DFT results

DFT-r2SCAN run on Sr2AlS3 (space group Pc) finished: magnetic moment per atom = 0.0 μB/atom
r2SCAN+U run on Ni3O4 (space group Imma) finished: ρ_calc = 5.83 g/cm3, energy above the lowest-energy combination of other phases = 57 meV per atom, DOS at the Fermi level = 0.33 per eV per atom